First-principles data

Calculations on Br6 K2 Na1 Tl1 (space group P2₁/c, monoclinic) with r2SCAN+rVV10 yield a quadrupole coupling size (Na) of 0.488 MHz, a highest NQR line (Na) of 0.253 MHz, a field gradient Vzz (Tl) of 3.31 ×10²¹ V/m² and a field gradient's asymmetry (Tl) of 0.62.